First-principles data

Q: What does r²SCAN on r²SCAN+rVV10 geometries give for a polar o-phase (Pca21) HfO₂ (100) film with 6 layers of metal ions and vacuum on both sides (polar axis c, 1×2 cell, bare, doped with 2 La for Hf and 1 O vacancy per 51 Å² cell, dopants in the middle layers) (remark: not checked against measurements; the doped film is only metastable)?
A: The solution energy (taking up hexagonal La2O3 and giving off monoclinic HfO2) is 0.940 eV per La and the magnitude of the change on doping in the vacuum-level step is 0.80 eV.

Task: estimate the r²SCAN+rVV10 result for a free-standing (101) film of 6 cation layers cut from tetragonal (P42/nmc) Hf0.5Zr0.5O2 (indexed on a 3.6 × 3.6 × 5.2 Å cell, Hf and Zr in alternate planes, bare, doped with 1 La for Hf and 1 interstitial H per 45 Å² cell, dopants in the outermost cation layer) (remark: not checked against measurements).
Answer: solution energy (taking up hexagonal La2O3 and H2O and giving off monoclinic HfO2) -2.504 eV per La and change on doping in the vacuum-level step (face near the dopants minus far face) -1.23 eV

Q: What does r²SCAN on r²SCAN+rVV10 geometries give for a free-standing (101) film of 6 cation layers cut from tetragonal (P42/nmc) ZrO2 (indexed on a 3.6 × 3.6 × 5.2 Å cell, bare, doped with 2 La for Zr and 1 O vacancy per 45 Å² cell, dopants in the outermost cation layer) (remark: not checked against measurements)?
A: The solution energy (taking up hexagonal La2O3 and giving off monoclinic ZrO2) is -0.936 eV per La and the change on doping in the vacuum-level step (face near the dopants minus far face) is -0.43 eV.